{"formula": "rhombohedral MgZnSe2", "sg": "R3m", "xc": "SevenNet-0 (machine-learned potential)", "remark": "without LO-TO splitting", "top zone-centre optical mode [1/cm]": 266}
{"formula": "rhombohedral La2FeAlO6", "sg": "R-3", "xc": "MACE-MPA-0 (machine-learned potential)", "remark": "not the ground state; without LO-TO splitting", "top zone-centre optical mode [1/cm]": 585}